Compound & Symmetry & Functional & Result \\
\hline
ScNiRuP$_2$ & I-4m2 & DFT (r2SCAN) & Drude plasma energy ħΩ_p 3.73 eV; rms band velocity at the Fermi level 3.62 ×10⁵ m/s; product of resistivity and mean free path 14.4 ×10⁻¹⁶ Ω m²; minimum plasma frequency 2.79 eV; maximum plasma frequency 5.12 eV; resistivity–mean free path product along the best axis 7.91 ×10⁻¹⁶ Ω m² \\
Zn5Al & C2/m & DFT (r2SCAN) & Drude plasma energy ħΩ_p 10.31 eV; rms band velocity at the Fermi level 14.5 ×10⁵ m/s; product of resistivity and mean free path 7.07 ×10⁻¹⁶ Ω m²; minimum plasma frequency 9.44 eV; maximum plasma frequency 11.16 eV; resistivity–mean free path product along the best axis 6.35 ×10⁻¹⁶ Ω m² \\
ε-Cu3Sb & Pmmn & DFT (r2SCAN) & Drude plasma energy ħΩ_p 4.81 eV; rms band velocity at the Fermi level 7.01 ×10⁵ m/s; product of resistivity and mean free path 15.9 ×10⁻¹⁶ Ω m²; minimum plasma frequency 4.35 eV; maximum plasma frequency 5.06 eV; resistivity–mean free path product along the best axis 14.6 ×10⁻¹⁶ Ω m² \\
LaTe & P63/mmc & r²SCAN+rVV10 & Drude plasma energy ħΩ_p 3.19 eV; rms band velocity at the Fermi level 4.63 ×10⁵ m/s; product of resistivity and mean free path 23.9 ×10⁻¹⁶ Ω m²; minimum plasma frequency 2.60 eV; maximum plasma frequency 4.13 eV; resistivity–mean free path product along the best axis 14.2 ×10⁻¹⁶ Ω m² \\
TaNb2V & P4/mmm & DFT (r2SCAN) & Drude plasma energy ħΩ_p 5.17 eV; rms band velocity at the Fermi level 3.61 ×10⁵ m/s; product of resistivity and mean free path 7.50 ×10⁻¹⁶ Ω m²; minimum plasma frequency 4.35 eV; maximum plasma frequency 5.53 eV; resistivity–mean free path product along the best axis 6.42 ×10⁻¹⁶ Ω m² \\
Co2TaAl & Fm-3m & DFT (r2SCAN) & Drude plasma energy ħΩ_p 3.23 eV; rms band velocity at the Fermi level 5.16 ×10⁵ m/s; product of resistivity and mean free path 24.9 ×10⁻¹⁶ Ω m²; current spin polarisation P 100 % \\
Pt$_6$Ga$_2$B & Fm-3m & DFT (r2SCAN) & Drude plasma energy ħΩ_p 3.47 eV; rms band velocity at the Fermi level 3.59 ×10⁵ m/s; product of resistivity and mean free path 18.0 ×10⁻¹⁶ Ω m² \\
Rh$_7$IrPt$_4$ & P-3m1 & DFT (r2SCAN) & Drude plasma energy ħΩ_p 7.21 eV; rms band velocity at the Fermi level 4.45 ×10⁵ m/s; product of resistivity and mean free path 4.61 ×10⁻¹⁶ Ω m²; minimum plasma frequency 5.59 eV; maximum plasma frequency 7.90 eV; resistivity–mean free path product along the best axis 3.88 ×10⁻¹⁶ Ω m² \\